Computed values

| Crystal | Symmetry | System | Method | Formation energy from the elements [eV atom⁻¹] | measured |
|---|---|---|---|---|---|
| CaSn(CO3)2 | P-1 | - | r2SCAN+rVV10 | -1.9 | - |
| NpN2 | Fm-3m | - | DFT (r2SCAN) | -1.1 | - |
| Bi3NiO6 | P1 | - | r2SCAN+U+rVV10 | -1.3 | - |
| Ag5AlS4 | P21 | - | r2SCAN+rVV10 | -0.4 | - |
| Ca2Cu5N3 | Cmmm | - | DFT (r2SCAN) | -0.2 | - |
| LaPtNbO6 | F-43m | - | DFT (r2SCAN) | -2.3 | - |
| Mg2InC | C2/m | - | DFT (r2SCAN) | 0.0 | - |
| Ru4C | R-3m | spin-paired calculation | DFT (r2SCAN) | 0.1 | - |
| CaSmNiFeO6 | Pc | - | r2SCAN+U | -2.4 | - |
| Cu4MgO5 | I4/m | - | DFT (r2SCAN) | -1.1 | - |
| BaZrSnO5 | Amm2 | - | DFT (r2SCAN) | -2.8 | - |
| BaNi2Cl6 | P21/c | - | r2SCAN+U | -1.6 | - |
| AgSbTe2 | P-3m1 | - | r2SCAN+rVV10 | -0.1 | AgSbTe2 (Fm-3m): formation enthalpy = -44.5 kJ/mol (298 K, EMF) |
| Fe2B7 | Pbam | - | DFT (r2SCAN) | -0.1 | - |
| SrAuSnF7 | Pc | - | DFT (r2SCAN) | -2.8 | - |
| MgAlNbWN4 | P3m1 | - | DFT (r2SCAN) | -1.2 | - |